Computed values

Compound; Space group; System; Method; Remark; Result
freestanding Hf0.5Zr0.5O2 membrane with (100) faces and 12 cation layers, derived from the tetragonal P42/nmc polymorph; -; Miller indices referred to a 3.6 × 3.6 × 5.2 Å cell, alternating Hf and Zr planes, clean surface; r²SCAN+rVV10; "not checked against measurements; it may have no barrier to the lower form; only metastable"; "average bond distance in metal layer 1 counting from the face with the higher vacuum energy 2.118 Å; average bond distance in metal layer 2 counting from the face with the higher vacuum energy 2.135 Å; average bond distance in metal layer 3 counting from the face with the higher vacuum energy 2.169 Å; average bond distance in metal layer 4 counting from the face with the higher vacuum energy 2.151 Å; average bond distance in metal layer 5 counting from the face with the higher vacuum energy 2.158 Å; average bond distance in metal layer 6 counting from the face with the higher vacuum energy 2.146 Å"
clean (0001) facet of α-Al2O3; -; ligand transfer O* + BBr3 → O-BBr2* + Br*, which hands Br to a top Al atom (originally bonded to 3 O), in-plane supercell area: 1.37 nm2; transition-state theory on rev-vdW-DF2//r²SCAN+rVV10; not checked against measurements; "log10 of the rate coefficient in s⁻¹ for crossing the activation barrier from the adsorbed state, 150 °C 11.5; log10 of the rate coefficient in s⁻¹ for crossing the activation barrier from the adsorbed state, 250 °C 11.8; log10 of the rate coefficient in s⁻¹ for crossing the activation barrier from the adsorbed state, 350 °C 12.0"
clean copper (111) surface; -; "reaction Ru(EtCp)2 → C14H17Ru* + H* (by C-H scission; Ru(EtCp)2 = bis(ethylcyclopentadienyl)ruthenium) at a full inhibitor layer of 1-hexyne (bound by BuCCH → C6H9* + ½ H2; 6.1 per nm²), less one molecule per cell,, cell footprint 1.48 nm², gas pressure set to 10 Pa"; transition-state theory on rev-vdW-DF2//r²SCAN+rVV10; "not checked against measurements; assumes that the H is carried off; the inhibitors move aside, over an unknown barrier; with estimated vibrations"; "log₁₀ of the net reaction rate per surface site (s⁻¹) at 150 °C, side reactions ignored -23.3; log₁₀ of the net reaction rate per surface site (s⁻¹) at 250 °C, side reactions ignored -19.0; log₁₀ of the net reaction rate per surface site (s⁻¹) at 350 °C, side reactions ignored -16.0"
(101)-oriented α-cristobalite SiO2 capped with 4.9 OCH3 per nm² of surface; -; butanethiol adsorbed, cell footprint 1.63 nm², gas pressure set to 10 Pa; transition-state theory on rev-vdW-DF2//r²SCAN+rVV10; not checked against measurements; log10(θ) at adsorption-desorption equilibrium for the intact molecule, 250 °C, reactions ignored -9.8
α-AlF3(01-12) with one added AlF3 unit; -; reaction Al* + 3 F* + 2 HI(g) → AlFI2(g) + 2 HF(g) at the added Al atom (originally bonded to 5 F), 1.92 nm² cell; HSE06-D3(BJ)//r²SCAN+rVV10; r2SCAN+rVV10 missed its lab check on which materials etch; net reaction energy per atom removed 3.60 eV
monoclinic HfO2; P21/c, #14; La_Hf center, charge +2, spin 3/2, about C1 symmetry, nucleus: O with 2 Hf at 2.05 to 2.22 Å, 1 O at 2.31 Å and 1 La at 2.35 Å, 5.96 Å from the atom with the most spin, mean of 2 alike; HSE06 hybrid DFT; a lower, rearranged state exists; p-orbital spin population in the atom's PAW sphere 0.432 electrons
clean ruthenium (0001) surface; -; "reaction [C11H19O2]* + Ru(tmm)(CO)3 → [C11H19O2]Ru(tmm)(CO)2* + CO (Ru(tmm)(CO)3 = tricarbonyl(trimethylenemethane)ruthenium) at a full inhibitor layer of 2,2,6,6-tetramethyl-3,5-heptanedione (enol) (bound by Hthd → C11H19O2* + ½ H2; 1.9 per nm²), cell footprint 1.57 nm², gas pressure set to 10 Pa"; transition-state theory on rev-vdW-DF2//r²SCAN+rVV10; "not checked against measurements; an unconfirmed saddle; with estimated vibrations"; log k (base 10, k in s⁻¹) for the surface reaction from the adsorbed state at 250 °C -6.4
substitutional vanadium at the Mo site with an adjacent H adatom in free-standing monolayer 2H-MoS2; -; -; dielectric-dependent range-separated hybrid r²SCAN; -; "q at EF = E_VBM + Eg/2 0.00 e; most positive stable charge state 1 e; minimum stable defect charge q_min -1 e"
a-InGaZnO4 at a low density of 5.53 g/cm³; -; "In atom (bonded to 5 O; 3.94 Å from the defect) at interstitial H (charge +1; as a hydroxyl; nearest metals Ga at 2.4 Å, Ga at 2.6 Å, Zn at 2.6 Å, Zn at 2.9 Å and Ga at 3.0 Å)"; r2SCAN meta-GGA; "not checked against measurements; a learned potential made the glass; without the cell's charged background, about 0.2 eV higher per unit of positive charge; with the core hole its sign may differ"; "In 1s binding energy shift in the initial-state approximation, relative to the In mean in the pristine film 0.36 eV; initial-state ΔBE(In 1s) vs. the same atom without the defect 0.13 eV"
the reaction Co(CH2CHCH2)(CO)3(g) + Al(CH3)3(g) → CoAl(s) + 3 C2H2(g) + 3 CO(g) + 4 H2(g); -; -; RPBE//rev-vdW-DF2; this method missed its lab check, putting depositions too far uphill; "reaction energy (electronic) 8.92 eV; free energy change of the reaction at 200 °C, 1 bar of each gas 3.00 eV; free energy change of the reaction at 300 °C, 1 bar of each gas 1.99 eV; free energy change of the reaction at 400 °C, 1 bar of each gas 0.97 eV"
BH3 adsorbed on the Mo(111) surface; -; -; rev-vdW-DF2; this method missed its lab check; surface binding energy of the adsorbate, Eb (negative if bound) -2.84 eV
reaction Ga(SiH3)2(g) + e⁻ → Ga(SiH3)⁻(g) + SiH3(g); -; -; CCSD(T)//ωB97X-D3(BJ); not checked against measurements; thermochemical threshold at 0 K 0.79 eV
H-covered Si0.5Ge0.5(100) surface (2×1, 1 H on each dimer atom); -; etch step (*Ge)(*GeH)(*Si)SiH + H2O(g) → (*Ge)(*GeH)SiH(OH) + *SiH (H2O breaking the Si-Si back bond), scission of the 2.36 Å bond at the Si center initially coordinated by one H (1.49 Å), one Si (2.36 Å) and two Ge (2.40, 2.45 Å), 1.22 nm² cell; transition-state theory on r²SCAN+rVV10; "this method missed its lab check on barriers; one random arrangement of the alloy"; "log10(r/s⁻¹) for barrier crossing per vacant site from the gas at 1 Torr and 25 °C -19.2; log10(r/s⁻¹) for barrier crossing per vacant site from the gas at 1 Torr and 250 °C -10.0; log10(r/s⁻¹) for barrier crossing per vacant site from the gas at 1 Torr and 600 °C -4.9; log₁₀[k(25 °C)/s⁻¹] for reaction from the adsorbed complex -13.6; log₁₀[k(250 °C)/s⁻¹] for reaction from the adsorbed complex -3.1"
Si; -; H_i-Ag_Si associate, charge +1, spin 1/2, about C1 symmetry, nucleus: Si with 4 Si at 2.33 to 2.36 Å, 6.14 Å from the atom with the most spin; HSE06 hybrid DFT; the isotropic part lacks core polarization; "smallest-magnitude principal value of the ²⁹Si hyperfine tensor -3.67 MHz; ²⁹Si principal hyperfine coupling constant (intermediate in magnitude) -4.29 MHz; largest-magnitude principal value of the ²⁹Si hyperfine tensor -15.8 MHz"
the reaction Al(hfac)Cl2* → AlCl2* + hfac* on Al-terminated θ-CuAl2(001); -; hfac: hexafluoroacetylacetonate; rev-vdW-DF2; "this method missed its lab check; DFT didn't follow the whole path"; "forward barrier Ea,fwd, referenced to the adsorbed reactant 0.96 eV; transition-state energy referenced to the vapour-phase reactant -1.66 eV"
initially bare GaN(10-10), after adsorbing 9.1 HCl per nm²; -; 0.99 nm² cell; HSE06//r²SCAN+rVV10; a rebuilt layer, which a real surface needn't reach; vacuum level shift relative to the unmodified surface, referenced to the electrostatic potential deep in the slab 2.63 eV